DFT results

We ran DD-PBE0 on HSE06 geometries on Irᵢ in beta-Si₃N₄ (charge 0, spin 1/2, about C1 symmetry, nucleus: N with 3 Si at 1.73 to 1.74 Å, 3.18 Å from the atom with the most spin) and found that its isotropic ¹⁴N hyperfine coupling a is 1.90 MHz, its axial ¹⁴N hyperfine coupling b (A∥ = a + 2b) is 0.61 MHz, its quadrupole coupling eQVzz/h of ¹⁴N is -2.35 MHz and its net spin on the atom (in its Voronoi cell) is 0.013 electrons.
We ran ωB97M-V/C-PCM//B3LYP-D4 on the aqueous reaction Si(CH3)2(OSiH3)(C(CH3)3) + H3PO4 → Si(CH3)2(C(CH3)3)(OP(O)(OH)2) + SiH3(OH) (1 molar in pure water, molecules treated as undissociated, explicit solvent omitted) (remark: checked against only a few measurements) and found that its Gibbs energy of reaction at 25 °C is 4.2 kJ/mol.
When an O atom (bonded to 2 Ga and 1 Zn; 3.15 Å from the defect) at an O vacancy (charge 0; the missing O was bonded to 3 Ga; nearest metals Ga at 1.4 Å, Ga at 1.5 Å, Ga at 2.8 Å, Ga at 3.4 Å and Ga at 3.6 Å) in a-Ga-Zn-O (cation ratio Ga:Zn = 2:1) is calculated with r2SCAN (remark: not checked against measurements; a learned potential made the glass; includes a lasting rearrangement of the glass; with the core hole its sign may differ), the initial-state O 1s binding-energy shift (relative to its element's mean in the defect-free film) is 0.34 eV and the initial-state O 1s binding-energy shift (relative to the same atom without the defect) is 0.07 eV.
When cubic BN (F-43m) doped with C on 3.12% of the N sites (2.7×10²¹ cm⁻³) (regular array of uncharged dopant atoms, r2SCAN-optimized cell of the undoped host, site point group -43m, spin-orbit effects omitted) is calculated with HSE06 on r2SCAN geometries (remark: not checked against measurements), the theoretical band gap of the undoped host is 5.785 eV.